| Compound | Symmetry | Method | Theoretical band gap [eV] |
|---|---|---|---|
| Ti₃GeO₈ | #21 | HSE06 hybrid DFT | 3.96 |